bare Cu(111), reaction CoCp(CO)2 → C7H4CoO2* + H* (by C-H scission; CoCp(CO)2 = dicarbonyl(cyclopentadienyl)cobalt), 0.88 nm² cell by r2SCAN+rVV10 (remark: this method missed its lab check on barriers; a structure isn't fully relaxed) → activation energy E_a referenced to the adsorbed state 1.25 eV
pristine W(110), reaction Hf(OiPr)4 → Hf(OiPr)3* + OiPr* (Hf(OiPr)4 = tetraisopropoxohafnium) at a full inhibitor layer of butanethiol (bound by BuSH → C4H9S* + ½ H2; 6.1 per nm²), less one molecule per cell,, 1.48 nm² cell by rev-vdW-DF2//r2SCAN+rVV10 (remark: not checked against measurements; from a constrained structure, not a true saddle; the reference layer relaxed to a lower form) → apparent activation energy relative to the separated reactants 5.44 eV, activation energy E_a referenced to the adsorbed state 6.09 eV, change in transition-state energy on inhibition, inhibited minus uninhibited, most favourable site on each surface 8.34 eV
amorphous Si3N4 with 4.3 NH2 and 4.3 NH per nm², reaction N-H* + MoO2Cl2 → N-MoO2Cl* + HCl at a full inhibitor layer of octylphosphonic acid (bound by OctPO3H2 + NH2* → PC8H18O3* + NH3; 4.3 per nm²), less one molecule per cell,, 1.16 nm² cell by r2SCAN+rVV10 (remark: an unconfirmed saddle; one patch of a glass that a learned potential made; the reference layer relaxed to a lower form; the slab has a lower form) → Mo–N distance between the reacting atoms in the transition state 2.03 Å, N–H distance between the reacting atoms in the transition state 2.37 Å, Mo–Cl distance between the reacting atoms in the transition state 3.90 Å, H–Cl distance between the reacting atoms in the transition state 1.29 Å
monoclinic HfO2(001) after amination to coverages of 3.8 nm⁻² bridging NH2 and 3.8 nm⁻² bridging OH, reaction C6H6N* + H* → aniline at a full inhibitor layer of aniline (bound by aniline + NH2* → C6H6N* + NH3; 3.8 per nm²), 1.06 nm² cell by HSE06-D3(BJ)//r2SCAN+rVV10 (remark: r2SCAN+rVV10 missed its lab check on layers' densities and losses; the slab has a lower form) → activation energy E_a 0.90 eV, energy change of reaction, with the products still adsorbed 0.10 eV, ΔE_r (gaseous product desorbed) 1.88 eV, reaction energy for desorption of the gaseous product 1.78 eV
clean TiN (100) facet, MoO2Cl2 adsorbed on a full inhibitor layer of iodoethane (bound by EtI → C2H5* + I*; 1.7 per nm²), less one molecule per cell,, 1.78 nm² cell by transition-state theory on optB88-vdW//r2SCAN+rVV10 (remark: not checked against measurements; its electronic state is in doubt; the inhibitors move aside, over an unknown barrier; with estimated vibrations) → activation energy of non-dissociative desorption at 400 °C (Arrhenius) 4.03 eV, lg(k_des/s⁻¹), molecular desorption, T = 250 °C -19.8, lg(k_des/s⁻¹), molecular desorption, T = 400 °C -11.1, lg(k_des/s⁻¹), molecular desorption, T = 550 °C -5.6
pristine Pt(111), reaction Ru(tmm)(CO)3 → C7H5O3Ru* + H* (by C-H scission; Ru(tmm)(CO)3 = tricarbonyl(trimethylenemethane)ruthenium) at a full inhibitor layer of 3-hexyne (bound by hexyne → C6H9* + ½ H2; 3.0 per nm²), 1.67 nm² cell, gas at 10 Pa by transition-state theory on rev-vdW-DF2//r2SCAN+rVV10 (remark: not checked against measurements; an unconfirmed saddle; with estimated vibrations) → Arrhenius parameter E_a for the rate constant from the adsorbed state at 250 °C 2.78 eV, log10 k_fwd (k_fwd in s⁻¹, adsorbed reactant) at 250 °C -15.0, log10 k_r (reverse reaction, k_r in s⁻¹) at 250 °C 6.8, log10 of the reaction probability per impingement at T = 250 °C -28.4
wurtzite-phase ZnO(0001) hydroxylated to a coverage of 5.6 bridge-bonded OH per nm², reaction O-H* + HfCl4 → O-HfCl3* + HCl at a full inhibitor layer of (dimethylamino)trimethylsilane (bound by SiMe3(NMe2) + H* → SiC3H9* + C2H7N; 2.8 per nm²), less one molecule per cell,, 1.44 nm² cell, gas at 10 Pa by transition-state theory on rev-vdW-DF2//r2SCAN+rVV10 (remark: not checked against measurements; from a constrained structure, not a true saddle; the polar slab has an unscreened field; the products lie above the transition state; with estimated vibrations) → log10 of the site-normalised net rate (s⁻¹) at 150 °C, parallel reactions not considered 1.3, log10 of the site-normalised net rate (s⁻¹) at 250 °C, parallel reactions not considered 3.8, log10 of the site-normalised net rate (s⁻¹) at 350 °C, parallel reactions not considered 4.1
bare NiAl(110), reaction MoCl5 → MoCl4* + Cl* at a full inhibitor layer of butanethiol (bound by BuSH → C4H9S* + ½ H2; 6.5 per nm²), less one molecule per cell,, 0.92 nm² cell by optB88-vdW//r2SCAN+rVV10 (remark: not checked against measurements; the inhibitors move aside, over an unknown barrier; the reference layer relaxed to a lower form) → ΔE_rxn (separated reactants → adsorbed products) -0.72 eV
clean TiSi2(001) with the C54 structure, reaction Si-[C3H9Si]* + Hf(NMe2)4 → Si-Hf(NMe2)3* + [C3H9Si]NMe2* (Hf(NMe2)4 = tetrakis(dimethylamido)hafnium) at a full inhibitor layer of (dimethylamino)trimethylsilane (bound by SiMe3(NMe2) → SiC3H9* + C2H6N*; 1.3 per nm²), 1.57 nm² cell, gas at 10 Pa by transition-state theory on optB88-vdW//r2SCAN+rVV10 (remark: not checked against measurements; the slab has a lower form; with estimated vibrations) → log10 of the site-normalised net rate (s⁻¹) at 150 °C, parallel reactions not considered -18.8, log10 of the site-normalised net rate (s⁻¹) at 250 °C, parallel reactions not considered -16.6, log10 of the site-normalised net rate (s⁻¹) at 350 °C, parallel reactions not considered -15.1
amorphous Al2O3 surface bearing 7.2 OH groups per nm², reaction Si2H6 → SiH2(SiH3)* + H* (with one of the surface's OH pulled off it and onto the Si, so that the unit has no bond to the surface), 1.11 nm² cell by r2SCAN+rVV10 (remark: this method missed its lab check on barriers; a lower path may exist; includes a surface proton's move; one patch of a glass that a learned potential made; the saddle may be that of another motion; the slab has a lower form) → activation energy E_a referenced to the adsorbed state 1.43 eV
H-terminated Si0.5Ge0.5(100)-(2×1) (one H per dimer atom), reaction Ge-H* + SiCl4 → Ge-SiCl3* + HCl, 1.22 nm² cell, gas at 10 Pa by transition-state theory on optB88-vdW//r2SCAN+rVV10 (remark: r2SCAN+rVV10 missed its lab check on sticking probabilities; one random arrangement of the alloy; other bonds change too; with estimated vibrations) → log10 of the site-normalised net rate (s⁻¹) at 150 °C, parallel reactions not considered -14.7, log10 of the site-normalised net rate (s⁻¹) at 250 °C, parallel reactions not considered -11.8, log10 of the site-normalised net rate (s⁻¹) at 350 °C, parallel reactions not considered -9.8, log10 of the site-normalised net rate (s⁻¹) at 450 °C, parallel reactions not considered -8.4
NH2/H-terminated Si(100)-(2×1) (one of each per dimer, all NH2 on the same side of the dimer row), reaction N-H* + Ru(EtCp)2 → N-Ru(EtCp)* + EtCpH (Ru(EtCp)2 = bis(ethylcyclopentadienyl)ruthenium) at a full inhibitor layer of butanethiol (bound by BuSH + NH2* → C4H9S* + NH3; 3.4 per nm²), less one molecule per cell,, 1.18 nm² cell by r2SCAN+rVV10 (remark: not checked against measurements; crowded by its periodic images) → activation energy E_a referenced to the adsorbed state 3.39 eV
0.50 ML O/Mo(110) in the (2×1) phase (3-fold hollow sites), reaction HfCp(NMe2)3 → C11H22HfN3* + H* (by C-H scission, on the surface's metal atoms; HfCp(NMe2)3 = (cyclopentadienyl)tris(dimethylamido)hafnium), 1.12 nm² cell, gas at 10 Pa by transition-state theory on rev-vdW-DF2//r2SCAN+rVV10 (remark: this method missed its lab check on sticking probabilities; a lower path may exist; crowded by its periodic images; other bonds change too; with estimated vibrations) → Arrhenius parameter E_a for the rate constant from the adsorbed state at 250 °C 0.49 eV, log10 k_fwd (k_fwd in s⁻¹, adsorbed reactant) at 250 °C 10.0
bare Co(0001), bis(cyclopentadienyl)cobalt adsorbed on a full inhibitor layer of butanethiol (bound by BuSH → C4H9S* + ½ H2; 6.1 per nm²), less one molecule per cell,, 1.47 nm² cell, gas at 10 Pa by transition-state theory on r2SCAN+rVV10 (remark: not checked against measurements; with estimated vibrations) → log10(θ) at adsorption-desorption equilibrium for the intact molecule, 250 °C, reactions ignored -8.2
amorphous SiO2 with 4.1 OH per nm², reaction C6H6O3P* + H* → PhPO3H2 at a full inhibitor layer of phenylphosphonic acid (bound by PhPO3H2 + OH* → PC6H6O3* + H2O; 3.4 per nm²), 1.45 nm² cell by transition-state theory on r2SCAN+rVV10 (remark: this method missed its lab check on layers' densities and losses; one patch of a glass that a learned potential made; the saddle may be that of another motion; the slab has a lower form) → Arrhenius activation energy of the forward reaction at 250 °C 2.58 eV, log10(A/s⁻¹) for the forward reaction at 250 °C 14.9, log10(k_f/s⁻¹) at 250 °C -9.9, log10 k_r (reverse reaction, k_r in s⁻¹) at 250 °C 10.6
clean (110) surface of molybdenum in comparison with amorphous HfO2 bearing 6.7 OH per square nanometer, initial uptake of (cyclopentadienyl)indium with no inhibitor, precursor at 10 Pa by transition-state theory on r2SCAN+rVV10 (no better than guessing on published processes) (remark: this method missed its lab check on sticking probabilities; first steps on ideal surfaces, not a film's selectivity; one patch of a glass that a learned potential made; this approach missed its lab check on selectivity; uptake on Mo(110) may be too high) → decadic logarithm of the uptake rate ratio r(Mo(110))/r(HfO2) at 150 °C 2.4, decadic logarithm of the uptake rate ratio r(Mo(110))/r(HfO2) at 250 °C 2.7, decadic logarithm of the uptake rate ratio r(Mo(110))/r(HfO2) at 350 °C 2.9